Cl$_{2}$O$_{7}$Pr$_{2}$Ta$_{2}$ (010) surface (C2/m), Cl2O7Pr2Ta2 termination above Cl2O7Pr2Ta2, from the bulk band edges / r²SCAN (remark: 4f levels left out) / E$_{vac}$ − E$_{CBM}$: 2.9 eV